Σ77 (645)[11-2] symmetric tilt grain boundary in diamond-cubic Si / DFT-HSE06 (remark: not checked against measurements; may depend on the cell's size) / γ_GB 0.834 J/m²
the Σ39 (111) twist grain boundary in fcc Rh / DFT-r2SCAN (remark: this method missed its lab check) / γ_GB 0.673 J/m² / interfacial excess volume per unit area 0.11 Å
the asymmetric 33.3° tilt grain boundary about [111], (-1 7 -6)/(-2 3 -1) in fcc Cu / RPBE (remark: not checked against measurements) / γ_GB 0.82 J/m²